DFT results

O4 Si1 Sn1 [Cmmm] by rigid-ion Morse (force field) => volume 10.1 Å³ per atom
Ta3NbO10 [Pmm2] by PBEsol => volume 12.3 Å³ per atom
WMo2 intermetallic [Fmmm], +0.75% equibiaxial strain in (001) by PBE => volume 16.1 Å³ per atom
ZnTe (zinc telluride) [P6_3mc] by PBEsol => lattice constant a 4.292 Å, lattice constant c 21.06 Å, density 5.723 g/cm³, mean distance to the nearest neighbour 2.628 Å, shortest distance from Zn to its first shell of neighbours 2.626 Å, longest distance from Zn to its first shell of neighbours 2.637 Å [measured: ZnTe (zincblende, F-43m): density = 5.72 g/cm³ (300 K)]